DFT results

r2SCAN gives a freestanding NW (wire axis ∥ [110], D = 0.77 nm) of Ru<sub>2</sub>Al<sub>3</sub> (space group I4/mmm) (15-atom Al<sub>9</sub>Ru<sub>6</sub> repeat unit) an average change in bond distances from the unrelaxed bulk cut to the optimized geometry of -1.7 % and a maximum wire width measured from nucleus to nucleus of 6.8 angstrom. r2SCAN gives a freestanding NW (wire axis ∥ [2-1-10], D = 1.6 nm) of Al<sub>3</sub>Ir (space group P6<sub>3</sub>/mmc) (56-atom Al<sub>42</sub>Ir<sub>14</sub> repeat unit) (remark: partly reconstructed from the ideal cut) an average change in bond distances from the unrelaxed bulk cut to the optimized geometry of -0.2 % and a maximum wire width measured from nucleus to nucleus of 14.6 angstrom. r2SCAN predicts that a free-standing 2.04 nm diameter [100] nanowire of MoSi2 (space group I4/mmm) (78 atoms per repeat, as Mo26Si52) (remark: magnetic here, unlike the bulk, perhaps spuriously) has an average change in bond distances from the unrelaxed bulk cut to the optimized geometry of -0.7 % and a maximum wire width measured from nucleus to nucleus of 19.7 angstrom. r2SCAN predicts that a freestanding NW (wire axis ∥ [2-1-10], D = 0.81 nm) of Ta<sub>2</sub>N (space group P-3m1) (12-atom Ta<sub>8</sub>N<sub>4</sub> repeat unit) (remark: magnetic here, unlike the bulk, perhaps spuriously) has an average change in bond distances from the unrelaxed bulk cut to the optimized geometry of -2.2 % and a maximum wire width measured from nucleus to nucleus of 7.0 angstrom.